Simulation summary

Calculations on a (001)-oriented surface of CoGa2Al6 in Immm (6.2 Å thick film) with r2SCAN+rVV10 yield a WF of 4.51 eV. Calculations on Ru substituting for Mo in MoP in P-6m2 (1 in 27) with vdW-DF-cx (remark: doubtful: it includes the strain energy of another functional's geometry) yield a substitutional energy of 0.96 eV. Calculations on a (100)-oriented surface of GaAlNAs in Pmn2_1 (8.7 Å thick film) with mBEEF (remark: doubtful: it includes the strain energy of another functional's geometry) yield a surface energy σ of 0.53 J m⁻². Calculations on the neutral boron interstitial (B_{i}) in ScHfN2 in P6_3/mmc (32-atom supercell, referenced to the pure elements) with PET-MAD-S 1.6 (machine-learned potential) yield an energy of formation of 3.70 eV. Calculations on Se substituting for Te in TiSnTe4 in I-4 (1 in 32) with HSE06 yield a theoretical largest gap near E_F of 0.599 eV and a theoretical highest occupied to lowest unoccupied eigenvalue gap of 0.599 eV. Calculations on the (100) surface of Fr5AuBr4 in I4/mmm (10.3 Å film) with PBEsol yield a valence band maximum below the vacuum level of 4.47 eV. With HSE06, we obtain for Ca3FeN3 in P6_3/m a density of states N(E) averaged over approximately E_F ± 0.4 eV of 0.206 states/eV per atom and a largest single-site spin moment (m_max) of 2.313 Bohr magnetons. Calculations on HfSnPtSe6 in R3 with HSE06+D3(BJ) yield a theoretical E_g (direct) of 1.857 eV and a m_h* (harmonic average over directions) of 0.524 mₑ. Calculations on Sc2FeSi2 in C2/m with r2SCAN yield a density of states N(E) averaged over approximately E_F ± 0.4 eV of 0.599 states/eV per atom. Calculations on the (11-20) surface of Ti2NAs in R3m (6.3 Å film) with HSE06 yield a theoretical band gap of 0.00 eV. With PBEsol, we obtain for Sc4HfTiO10 in Amm2 a V/N of 12.8 Å3/atom. Calculations on ordered Nb3Te0.5S0.5 in Pm-3 with vdW-DF3-opt2 yield a theoretical band gap of 0.00 eV. With TM, we obtain for a substitutional bromine impurity at the selenium site (BrSe) (6-fold site) in Sb10Se3 in R-3m (1 in every 12 substituted) (remark: doubtful: it includes the strain energy of another functional's geometry) a substitutional energy of 0.32 eV. With optPBE-vdW, we obtain for a (001)-oriented surface of K2CdGeSe4 in I-42m (16.9 Å thick film) (remark: doubtful: it includes the strain energy of another functional's geometry) a surface energy σ of 0.75 J m⁻². With optB88-vdW, we obtain for a neutral germanium-on-silicon antisite (GeSi) (site 1 of 4) in Sn3Si4Ge7 in Imm2 (28-atom supercell, referenced to the pure elements) (remark: doubtful: it includes the strain energy of another functional's geometry) an energy of formation of -0.05 eV. With PBEsol, we obtain for Hf substituting for Sc (14-fold site) in Sc4RuInGa2 in R-3m (1 in 16) a density of states N(E) averaged over approximately E_F ± 0.4 eV of 0.482 states/eV per atom.